DFT results

the reaction CHNH2* → CHNH* + H* on Ni-terminated δ-Ni2Si(100) (axes b < a < c) by harmonic transition-state theory on rev-vdW-DF2 (remark: this method missed its lab check on barriers) => log10 k$_{fwd}$ (s⁻¹) at 200 °C 6.0, log10 k$_{fwd}$ (s⁻¹) at 300 °C 7.3, log10 k$_{fwd}$ (s⁻¹) at 400 °C 8.2, log10 of the reverse rate constant in s⁻¹ at 300 °C, per site at unit coverages 4.4
CH$_3$CH(CH$_3$)NCH(a) → CH$_3$C(CH$_3$)NCH(a) + H(a) on NiSi(111)-Ni/Si by harmonic transition-state theory on rev-vdW-DF2 (remark: this method missed its lab check on barriers) => log10 k$_{fwd}$ (s⁻¹) at 200 °C 3.0, log10 k$_{fwd}$ (s⁻¹) at 300 °C 4.7, log10 k$_{fwd}$ (s⁻¹) at 400 °C 5.8, log10 of the reverse rate constant in s⁻¹ at 300 °C, per site at unit coverages 2.8
reaction RuCp2* → Ru(Cp)* + (Cp)* on Ru(0001) precovered with 1.3 (Cp) per nm², cell cross-section 1.59 nm^2 by harmonic transition-state theory on r2SCAN+rVV10//rev-vdW-DF2 (remark: the same calculation in rev-vdW-DF2 missed its lab check on clean surfaces' barriers; DFT didn't follow the whole path; may be too fast, as any rise to the separated fragments isn't counted) => log10 k$_{fwd}$ (s⁻¹) at 200 °C 0.4, log10 k$_{fwd}$ (s⁻¹) at 300 °C 2.5, log10 k$_{fwd}$ (s⁻¹) at 400 °C 4.0, log10 of the reactive sticking probability at 300 °C, assuming no blocking by the layer -6.3
Al(CH$_3$)$_3$Br_ads + MoO$_2$Br_ads → Al(CH$_3$)$_2$Br_ads + MoO$_2$(CH$_3$)Br_ads over Mo(111) by harmonic transition-state theory on rev-vdW-DF2 (remark: this method missed its lab check on barriers; close to its periodic image, so may depend on the cell's size; only an estimate, as no saddle converged; further bonds break past the saddle) => log10 k$_{fwd}$ (s⁻¹ per site, unit coverages) at 200 °C 11.3, log10 k$_{fwd}$ (s⁻¹ per site, unit coverages) at 300 °C 11.5, log10 k$_{fwd}$ (s⁻¹ per site, unit coverages) at 400 °C 11.6, log10 of the reverse rate constant in s⁻¹ at 300 °C, per site at unit coverages -0.6
reaction Ti(CH3)Cl3* + Si* → Ti(CH3)Cl2* + SiCl* on Si-terminated C54-TiSi2(111) by harmonic transition-state theory on r2SCAN+rVV10//rev-vdW-DF2 (remark: the same calculation in rev-vdW-DF2 missed its lab check on barriers; the surface itself rearranges; the barrier may be too low, as DFT didn't follow the whole path) => log10 k$_{fwd}$ (s⁻¹ per site, unit coverages) at 200 °C 6.8, log10 k$_{fwd}$ (s⁻¹ per site, unit coverages) at 300 °C 7.8, log10 k$_{fwd}$ (s⁻¹ per site, unit coverages) at 400 °C 8.4
N$_2$(ads) → 2 N(ads) on Rh(211) by harmonic transition-state theory on r2SCAN+rVV10//rev-vdW-DF2 (remark: the same calculation in rev-vdW-DF2 missed its lab check on barriers; the slab's lower magnetic state isn't used) => log10 k$_{fwd}$ (s⁻¹) at 200 °C -0.2, log10 k$_{fwd}$ (s⁻¹) at 300 °C 1.8, log10 k$_{fwd}$ (s⁻¹) at 400 °C 3.1, log10 of the reverse rate constant in s⁻¹ at 300 °C, per site at unit coverages -2.3, log10 of the reaction probability per incident gas molecule at 300 °C -5.4
Al(CH$_3$CH(CH$_3$)O)Cl* → AlCl* + CH$_3$CH(CH$_3$)O* on the Al-terminated γ-TiAl(110) surface by harmonic transition-state theory on rev-vdW-DF2 (remark: this method missed its lab check on barriers) => log10 k$_{fwd}$ (s⁻¹) at 200 °C 6.0, log10 k$_{fwd}$ (s⁻¹) at 300 °C 7.1, log10 k$_{fwd}$ (s⁻¹) at 400 °C 7.9, log10 of the reverse rate constant in s⁻¹ at 300 °C, per site at unit coverages 9.8
chlorine abstraction from CpTiCl3* by AlH$_3$* yielding CpTiCl2* and AlH$_3$Cl* on the Al-terminated (110) surface of Al$_3$Ti by harmonic transition-state theory on optB88-vdW//rev-vdW-DF2 (remark: the same calculation in rev-vdW-DF2 missed its lab check on barriers; only an estimate, as no saddle converged) => log10 k$_{fwd}$ (s⁻¹ per site, unit coverages) at 200 °C 6.7, log10 k$_{fwd}$ (s⁻¹ per site, unit coverages) at 300 °C 7.7, log10 k$_{fwd}$ (s⁻¹ per site, unit coverages) at 400 °C 8.4, log10 of the reverse rate constant in s⁻¹ at 300 °C, per site at unit coverages 0.9
the reaction Cu(CH3C(O)CHC(CH2)O)(acac)* → Cu(acac)* + CH3C(O)CHC(CH2)O* on Al-terminated θ-CuAl2(001), acac: acetylacetonate by harmonic transition-state theory on RPBE//rev-vdW-DF2 (remark: the surface itself rearranges; a bond is so stretched that an adsorbate may be little more than its pieces) => log10 k$_{fwd}$ (s⁻¹) at 200 °C 7.5, log10 k$_{fwd}$ (s⁻¹) at 300 °C 8.5, log10 k$_{fwd}$ (s⁻¹) at 400 °C 9.1
PF$_3$(a) → PF$_2$(a) + F(a) on CoAl(110)-Al/Co by harmonic transition-state theory on RPBE//rev-vdW-DF2 => log10 k$_{fwd}$ (s⁻¹) at 200 °C 4.0, log10 k$_{fwd}$ (s⁻¹) at 300 °C 5.6, log10 k$_{fwd}$ (s⁻¹) at 400 °C 6.7, log10 of the reverse rate constant in s⁻¹ at 300 °C, per site at unit coverages 3.1, log10 of the reaction probability per incident gas molecule at 300 °C -0.3
CH$_4$* -> CH$_3$* + H* on IrSi(011) with Si termination, in the b < a < c setting by harmonic transition-state theory on RPBE//rev-vdW-DF2 => log10 k$_{fwd}$ (s⁻¹) at 200 °C -2.0, log10 k$_{fwd}$ (s⁻¹) at 300 °C 0.1, log10 k$_{fwd}$ (s⁻¹) at 400 °C 1.6, log10 of the reverse rate constant in s⁻¹ at 300 °C, per site at unit coverages -0.2, log10 of the reaction probability per incident gas molecule at 300 °C -13.3
CH$_2$N* → HCN* + H* on the Mo/N-terminated β-Mo$_2$N(001) surface by harmonic transition-state theory on r2SCAN+rVV10//rev-vdW-DF2 (remark: the same calculation in rev-vdW-DF2 missed its lab check on barriers) => log10 k$_{fwd}$ (s⁻¹) at 200 °C 9.9, log10 k$_{fwd}$ (s⁻¹) at 300 °C 10.5, log10 k$_{fwd}$ (s⁻¹) at 400 °C 10.9, log10 of the reverse rate constant in s⁻¹ at 300 °C, per site at unit coverages 8.6
reaction Ta(N(CH3)2)4N* → Ta(N(CH3)2)3N* + N(CH3)2* on N-terminated ε-TaN(10-11) by harmonic transition-state theory on rev-vdW-DF2 (remark: this method missed its lab check on barriers; no saddle, as the path falls straight to the products) => log10 k$_{fwd}$ (s⁻¹) at 200 °C 13.0, log10 k$_{fwd}$ (s⁻¹) at 300 °C 13.1, log10 k$_{fwd}$ (s⁻¹) at 400 °C 13.1, log10 of the reverse rate constant in s⁻¹ at 300 °C, per site at unit coverages -5.5
cyclo[CCH(O)CH$_2$CH$_2$CHCHCH$_2$CH$_2$]* + O* → cyclo[CCH(O)CH$_2$CH$_2$CCHCH$_2$CH$_2$]* + OH* on Ir(111) by harmonic transition-state theory on rev-vdW-DF2 (remark: this method missed its lab check on barriers) => log10 k$_{fwd}$ (s⁻¹ per site, unit coverages) at 200 °C -0.1, log10 k$_{fwd}$ (s⁻¹ per site, unit coverages) at 300 °C 2.3, log10 k$_{fwd}$ (s⁻¹ per site, unit coverages) at 400 °C 4.0, log10 of the reverse rate constant in s⁻¹ at 300 °C, per site at unit coverages -0.4
cyclo[CH$_2$CH$_2$CH$_2$CH$_2$CH$_2$CH$_2$CH$_2$CH]* → cyclo[CH$_2$CH$_2$CH$_2$CH$_2$CH$_2$CH$_2$CHCH]* + H* on Cu(111) by harmonic transition-state theory on RPBE//rev-vdW-DF2 => log10 k$_{fwd}$ (s⁻¹) at 200 °C 9.0, log10 k$_{fwd}$ (s⁻¹) at 300 °C 9.7, log10 k$_{fwd}$ (s⁻¹) at 400 °C 10.3, log10 of the reverse rate constant in s⁻¹ at 300 °C, per site at unit coverages 5.8
chlorine transfer from adsorbed MoCl$_2$ to the Si-terminated (10-11) surface of hexagonal MoSi$_2$ to form adsorbed MoCl by harmonic transition-state theory on r2SCAN+rVV10//rev-vdW-DF2 (remark: the same calculation in rev-vdW-DF2 missed its lab check on barriers; a bond is so stretched that an adsorbate may be little more than its pieces; the barrier may be too low, as DFT didn't follow the whole path; the barrier may be far too high, as the path may not begin at the reactant's lowest pose; the path may not begin at the reactant's pose) => log10 k$_{fwd}$ (s⁻¹) at 200 °C 6.3, log10 k$_{fwd}$ (s⁻¹) at 300 °C 7.4, log10 k$_{fwd}$ (s⁻¹) at 400 °C 8.1
reaction Ni(Me-amd)2* → Ni(CH3NC(CH3)NCH2)(Me-amd)* + H* on Al/Ni-terminated NiAl(110), Me-amd: N,N'-dimethylacetamidinate by harmonic transition-state theory on r2SCAN+rVV10//rev-vdW-DF2 (remark: the same calculation in rev-vdW-DF2 missed its lab check on barriers) => log10 k$_{fwd}$ (s⁻¹) at 200 °C 3.4, log10 k$_{fwd}$ (s⁻¹) at 300 °C 4.9, log10 k$_{fwd}$ (s⁻¹) at 400 °C 6.0, log10 of the reverse rate constant in s⁻¹ at 300 °C, per site at unit coverages 5.4, log10 of the reaction probability per incident gas molecule at 300 °C 0.0
BH$_2$* → BH* + H* on W(110) by harmonic transition-state theory on rev-vdW-DF2 (remark: this method missed its lab check on barriers) => log10 k$_{fwd}$ (s⁻¹) at 200 °C 9.6, log10 k$_{fwd}$ (s⁻¹) at 300 °C 10.2, log10 k$_{fwd}$ (s⁻¹) at 400 °C 10.6, log10 of the reverse rate constant in s⁻¹ at 300 °C, per site at unit coverages 9.6
reaction Co(acac)2* → Co(acac)* + acac* on Si-terminated CoSi2(111), acac: acetylacetonate by harmonic transition-state theory on r2SCAN+rVV10//rev-vdW-DF2 (remark: the same calculation in rev-vdW-DF2 missed its lab check on barriers; may be bound too weakly, as this method favours another spin; DFT didn't follow the whole path) => log10 k$_{fwd}$ (s⁻¹) at 200 °C 8.8, log10 k$_{fwd}$ (s⁻¹) at 300 °C 9.7, log10 k$_{fwd}$ (s⁻¹) at 400 °C 10.4, log10 of the reverse rate constant in s⁻¹ at 300 °C, per site at unit coverages 2.7, log10 of the reaction probability per incident gas molecule at 300 °C 0.0
the reaction Ta(CH3CH(CH2)CH3)F4* → TaF4* + CH3CH(CH2)CH3* on Al-terminated Al3Ta(110) by harmonic transition-state theory on r2SCAN+rVV10//rev-vdW-DF2 (remark: the same calculation in rev-vdW-DF2 missed its lab check on barriers; the barrier may be too low, as DFT didn't follow the whole path) => log10 k$_{fwd}$ (s⁻¹) at 200 °C 5.7, log10 k$_{fwd}$ (s⁻¹) at 300 °C 7.0, log10 k$_{fwd}$ (s⁻¹) at 400 °C 7.9, log10 of the reverse rate constant in s⁻¹ at 300 °C, per site at unit coverages 5.9
the reaction tmeda* → CH3N(CH3)CH2CHN(CH3)CH3* + H* on Si-terminated NiSi2(111), tmeda: tetramethylethylenediamine by harmonic transition-state theory on r2SCAN+rVV10//rev-vdW-DF2 (remark: the same calculation in rev-vdW-DF2 missed its lab check on barriers; the barrier may be too low, as DFT didn't follow the whole path) => log10 k$_{fwd}$ (s⁻¹) at 200 °C -0.6, log10 k$_{fwd}$ (s⁻¹) at 300 °C 2.1, log10 k$_{fwd}$ (s⁻¹) at 400 °C 4.0, log10 of the reverse rate constant in s⁻¹ at 300 °C, per site at unit coverages 1.6, log10 of the reaction probability per incident gas molecule at 300 °C -2.7
surface reaction CH$_3$C* + O* ⟶ CH$_2$C* + OH* on the Pt(111) slab by harmonic transition-state theory on RPBE//rev-vdW-DF2 => log10 k$_{fwd}$ (s⁻¹ per site, unit coverages) at 200 °C -2.9, log10 k$_{fwd}$ (s⁻¹ per site, unit coverages) at 300 °C -0.1, log10 k$_{fwd}$ (s⁻¹ per site, unit coverages) at 400 °C 1.8, log10 of the reverse rate constant in s⁻¹ at 300 °C, per site at unit coverages 4.3
the reaction Al(Me-amd)(C2H5)2* → Al(C2H5)2* + Me-amd* on Al/Rh-terminated RhAl(110), Me-amd: N,N'-dimethylacetamidinate by harmonic transition-state theory on RPBE//rev-vdW-DF2 (remark: only an estimate, as no saddle converged; the reactant is unbound in this method, so this means little) => log10 k$_{fwd}$ (s⁻¹) at 200 °C 11.8, log10 k$_{fwd}$ (s⁻¹) at 300 °C 12.0, log10 k$_{fwd}$ (s⁻¹) at 400 °C 12.1
RuSi(110) (CsCl type, Ru/Si-terminated): cyclo[CH$_2$CH$_2$CH$_2$CH$_2$CH]* → cyclo[CH$_2$CH$_2$CH$_2$CHCH]* + H* by harmonic transition-state theory on RPBE//rev-vdW-DF2 => log10 k$_{fwd}$ (s⁻¹) at 200 °C 5.8, log10 k$_{fwd}$ (s⁻¹) at 300 °C 7.1, log10 k$_{fwd}$ (s⁻¹) at 400 °C 8.0, log10 of the reverse rate constant in s⁻¹ at 300 °C, per site at unit coverages 6.6
dissociation of Al(CH$_3$CH(CH$_2$)CH$_3$)Cl* into Al(CH$_3$CH(CH$_2$)CH$_3$)* and Cl* on Al/Ir-terminated IrAl(110) by harmonic transition-state theory on r2SCAN+rVV10//rev-vdW-DF2 (remark: the same calculation in rev-vdW-DF2 missed its lab check on barriers) => log10 k$_{fwd}$ (s⁻¹) at 200 °C 10.6, log10 k$_{fwd}$ (s⁻¹) at 300 °C 10.9, log10 k$_{fwd}$ (s⁻¹) at 400 °C 11.2, log10 of the reverse rate constant in s⁻¹ at 300 °C, per site at unit coverages 11.2
CH$_3$CHC* → CH$_2$CHC* + H* on Co(0001) by harmonic transition-state theory on optB88-vdW//rev-vdW-DF2 (remark: the same calculation in rev-vdW-DF2 missed its lab check on barriers) => log10 k$_{fwd}$ (s⁻¹) at 200 °C 4.0, log10 k$_{fwd}$ (s⁻¹) at 300 °C 5.5, log10 k$_{fwd}$ (s⁻¹) at 400 °C 6.6, log10 of the reverse rate constant in s⁻¹ at 300 °C, per site at unit coverages 6.1
scission of OH* to H* + O* on MnP-structured RhSi(011) with Si termination (axes b < a < c) by harmonic transition-state theory on r2SCAN+rVV10//rev-vdW-DF2 (remark: the same calculation in rev-vdW-DF2 missed its lab check on barriers) => log10 k$_{fwd}$ (s⁻¹) at 200 °C -3.4, log10 k$_{fwd}$ (s⁻¹) at 300 °C -0.6, log10 k$_{fwd}$ (s⁻¹) at 400 °C 1.4, log10 of the reverse rate constant in s⁻¹ at 300 °C, per site at unit coverages 9.2
CH$_3$C(CH$_3$)NCCH* → CH$_3$C(CH$_3$)N* + CHC* on Co/Si-terminated CoSi(100) by harmonic transition-state theory on RPBE//rev-vdW-DF2 (remark: the barrier may be too low, as DFT didn't follow the whole path) => log10 k$_{fwd}$ (s⁻¹) at 200 °C 2.8, log10 k$_{fwd}$ (s⁻¹) at 300 °C 4.5, log10 k$_{fwd}$ (s⁻¹) at 400 °C 5.7, log10 of the reverse rate constant in s⁻¹ at 300 °C, per site at unit coverages -1.0, log10 of the reaction probability per incident gas molecule at 300 °C -3.8